Computed values

formula & space group & case & functional & remark & distance from the Pd atom to its nearest neighbour, N (charge +1) [Å] & displacement of the Pd atom from the lattice site (charge +1) [Å] & distance from the Pd atom to its nearest neighbour, N (charge 0) [Å] & displacement of the Pd atom from the lattice site (charge 0) [Å] \\
\hline
Al3 N4 Y1 & Cm & Pd incorporated on the Y sublattice (PdY), chemically ordered alloy & r2SCAN meta-GGA & this charge state isn't settled & 1.99 & 0.11 & 2.06 & 0.07 \\